{"compound": "beta-trisilicon tetranitride", "space_group": "P6_3/m", "system": "H–H complex (H_i–H_i), in its lowest form at each charge", "method": "HSE06 hybrid DFT", "remark": "the pair may not be bound; not checked against measurements", "E(2+/0) - E_VBM [eV]": 1.39, "shift per unit pressure of the (+2/0) defect level measured from the valence band edge, ET − EV [meV/GPa]": -11, "d[EC − ε(+2/0)]/dP [meV/GPa]": 25}
{"compound": "gas-phase reaction TiCl3(NH2) → TiCl2(NH2) + Cl", "method": "a collision-limit estimate on r2SCAN-D4//PBE0-D3(BJ)", "remark": "not checked against measurements", "log10 of an upper bound on the high-pressure rate constant in s⁻¹ at 200 °C": -29.2, "log10 of an upper bound on the high-pressure rate constant in s⁻¹ at 300 °C": -21.3, "log10 of an upper bound on the high-pressure rate constant in s⁻¹ at 400 °C": -15.7}
{"compound": "bare Cu(111) slab", "system": "reaction [C2H3O2]* + HfCp2Cl2 → Cl* + [C2H3O2]Hf(C5H5)2Cl* (HfCp2Cl2 = dichlorobis(cyclopentadienyl)hafnium) at a full inhibitor layer of acetic acid (bound by AcOH → C2H3O2* + ½ H2; 6.7 per nm²), 1.48 nm² cell", "method": "r2SCAN+rVV10", "remark": "not checked against measurements; a surface atom is drawn up, over an unknown barrier", "reaction energy before product desorption, relative to the separated reactants [eV]": 0.71}
{"compound": "hydroxylated wurtzite ZnO(0001) (5.6 bridging OH/nm²)", "system": "C atom (in C6H6N; bonded to N and 2 C) of the adsorbed product of the step OH* + aniline → NHPh* + H2O, coverage 0.92 per nm²", "method": "r2SCAN ΔSCF on r2SCAN+rVV10 geometries", "remark": "not checked against measurements; the slab has an unscreened polarization field; the product may have lower forms", "C 1s core-level shift (CLS) referenced to C bonded to N and 2 C atoms in gas-phase PhNH2 [eV]": -2.53, "initial-state part of the C 1s shift (relative to C bonded to N and 2 C in gaseous aniline) [eV]": -1.22, "final-state (screening) part of the C 1s shift (relative to C bonded to N and 2 C in gaseous aniline) [eV]": -1.31}
{"compound": "gas-phase dissociative electron attachment e⁻ + Ru(cod)(CO)2 → Ru(cod)(CO)⁻ + CO", "system": "cod: 1,5-cyclooctadiene", "method": "PBE0-D3(BJ)//ωB97X-D3(BJ)", "remark": "not checked against measurements", "0 K thermochemical limit for the reaction [eV]": 1.00}
{"compound": "hydroxylated monoclinic HfO2(-111), with 2.3 terminal OH and 2.3 bridging OH per nm², after replacing 1.5 OH per nm² by Br", "system": "reaction OH(surface) + 1/2 Br2(g) → Br(surface) + 1/2 O2(g) + 1/2 H2(g), 1.31 nm² cell", "method": "r2SCAN+rVV10", "remark": "not checked against measurements", "mean reaction energy between zero coverage and this coverage [eV]": 1.31}
{"compound": "bare Mo(110) slab", "system": "reaction MoO2Cl2 → MoO2Cl* + Cl* at a full inhibitor layer of butylphosphonic acid (bound by BuPO3H2 → PC4H10O3* + ½ H2; 5.9 per nm²), 1.54 nm² cell", "method": "optB88-vdW//r2SCAN+rVV10", "remark": "not checked against measurements; from a constrained structure, not a true saddle; its electronic state is in doubt; the adsorbed precursor is ionized, so this holds only at about one per cell; the inhibitors move aside, over an unknown barrier", "activation barrier from the adsorbed state [eV]": 5.94}
{"compound": "F_O in amorphous In-Ga-Zn-O (In:Ga:Zn = 2:1:3)", "system": "at an O site originally bonded to Ga at 1.78 Å, Zn at 1.88 Å, Zn at 1.97 Å", "method": "HSE06 (relaxed in HSE06)", "remark": "a learned potential made the glass; not checked against measurements; one site in one model", "E_CBM - E(+/−) [eV]": -0.65}
{"compound": "GaAs(110) (clean surface)", "system": "O atom (in ClMoO2; bonded to Mo, and to Ga of the surface; one of 2 alike) of the adsorbed product of the step MoO2Cl2 → MoO2Cl* + Cl*, coverage 0.74 per nm²", "method": "r2SCAN ΔSCF on r2SCAN+rVV10 geometries", "remark": "not checked against measurements; the product may have lower forms", "O 1s XPS shift due to initial-state effects, relative to Mo-bound O in MoO2Cl2 vapor [eV]": 0.35}
{"compound": "hydroxylated m-ZrO2(-111) with 4.5 × 10¹⁴ bridging OH/cm²", "system": "MoO2Cl2 adsorbed on a full inhibitor layer of acetylacetone (enol) (bound by Hacac + OH* → C5H7O2* + H2O; 3.0 per nm²), less one molecule per cell,, 1.33 nm² cell", "method": "transition-state theory on optB88-vdW//r2SCAN+rVV10", "remark": "not checked against measurements; the reference layer relaxed to a lower form; with estimated vibrations", "Ea(molecular desorption, 400 °C) in the Arrhenius rate law [eV]": 1.30, "log10 k_des (k_des in s⁻¹) for desorption of the intact molecule at 250 °C": 6.1, "log10 k_des (k_des in s⁻¹) for desorption of the intact molecule at 400 °C": 8.9, "log10 k_des (k_des in s⁻¹) for desorption of the intact molecule at 550 °C": 10.7}
{"compound": "2H-aluminium nitride", "system": "aluminum–nitrogen divacancy (V_Al–V_N), charge -1, spin 1/2, about Cs symmetry, nucleus: N with 4 Al at 1.85 to 1.91 Å, 1.85 Å from the atom with the most spin, mean of 2 alike, the higher in isotropic coupling's size of 2 such", "method": "DD-PBE0 on HSE06 geometries", "isotropic part of the nitrogen-14 hyperfine tensor [MHz]": 7.39, "dipolar hyperfine coupling T of ¹⁴N (A∥ = A_iso + 2T) [MHz]": 1.78, "¹⁴N quadrupole coupling constant e²qQ/h [MHz]": 0.33, "local spin population from Voronoi analysis [electrons]": 0.036}
{"compound": "initially clean amorphous InGaZnO4 after adsorption of 6.0 HF/nm²", "system": "removal of one surface atom as H2O(g), 1.16 nm² cell", "method": "RPBE//r2SCAN+rVV10", "remark": "not checked against measurements; a rebuilt layer, which a real surface needn't reach; an upper bound; one patch of a glass that a learned potential made", "minimum removal energy over the sites sampled, any ligands coming from the surface [eV]": 0.94}